First-principles data

Crystal, Symmetry, System, Method, Result
In₂O₃, "R-3, rhombohedral", +2.25% [11-20]/[1-100] shear strain, PBEsol, min. optical phonon freq. at Γ (imag. as negative) 107.3 cm-1
Mg₃Sb₂O₈, "R-3m, rhombohedral", -, r2SCAN+D3(BJ), formation energy from the elements -2.14 eV atom⁻¹